B interstitial in the (131) twin boundary of TiSi2 with the C54 structure, one solute atom per 0.73 nm², with a the shortest axis and c the longest | r2SCAN meta-GGA (remark: not checked against measurements) | Rice-Wang change in the work of separation per solute atom (negative if embrittling) (solute left where the cleavage finds it): 0.60 eV | change in the work of separation per area (solute left where the cleavage finds it): 0.13 J/m² | free-surface segregation energy from an interstitial site in bulk TiSi2 (negative if bound) (solute left where the cleavage finds it): 0.29 eV
interstitial boron at the coincidence boundary between Al3Sc(111) and the Ta-terminated (0001) surface of WC-type TaN, one solute atom per 0.87 nm², matched at 1:4 surface cells, rotated by 0°, TaN strained by -1.6% and -1.6% | r2SCAN meta-GGA (remark: this method missed its lab check; an idealized interface, with no sites tried inside the TaN; the host has moments that may be an artifact; the conductor would break within itself first) | Rice-Wang change in the work of separation per solute atom (negative if embrittling) (solute on the Al3Sc fracture surface): -0.11 eV | change in the work of separation per area (solute on the Al3Sc fracture surface): -0.02 J/m²
substitution of Si by As at the coincidence interface formed by the Si-terminated (111) surface of CoSi2 and the Ta-terminated (0001) surface of WC-type TaN, one solute atom per 0.86 nm², matched at 7:12 surface cells, rotated by 10.9°, TaN strained by -2.2% and -2.2% | r2SCAN meta-GGA (remark: this method missed its lab check; an idealized interface, with no sites tried inside the TaN; the conductor would break within itself first) | Rice-Wang change in the work of separation per solute atom (negative if embrittling) (solute on the CoSi2 fracture surface): -1.06 eV | change in the work of separation per area (solute on the CoSi2 fracture surface): -0.20 J/m²
O impurity at the coincidence interface of (111)-oriented Rh and (0001)-oriented Ti, one solute atom per 1.00 nm², matched at 16:13 surface cells, rotated by 13.9°, Ti strained by 1.6% and 1.6% | r2SCAN meta-GGA (remark: this method missed its lab check; an idealized interface, with no sites tried inside the Ti; a lower structure may exist; the conductor would break within itself first) | Rice-Wang change in the work of separation per solute atom (negative if embrittling) (solute on the Ti fracture surface): -1.39 eV | change in the work of separation per area (solute on the Ti fracture surface): -0.22 J/m²